Calculations on the gold tin antimonide AuSnSb (space group P-43m) with HSE (remark: doubtful: it includes the strain energy of another functional's geometry) yield a formation energy per atom of 0.0 eV/atom. Calculations on the strontium lanthanum niobium oxide Sr2LaNbO6 (space group C2/m) with r²SCAN yield a volume per atom of 15 Å3/atom. Calculations on C8H9NSe (space group P-1) with rev-vdW-DF2 yield a computed band-gap energy of 2.0 eV. Calculations on the Fe-W compound FeW3 (space group Fm-3m) with LDA yield a near-Fermi-level density of states (DOS, window half-width ≈ 0.2 eV) of 0.647 states/eV per atom, a Fermi velocity averaged over the Fermi surface of 3.114 10⁵ m/s, a spin polarization near the Fermi level of 25.33 % and a largest single-site spin moment (m_max) of 1.764 μ_B.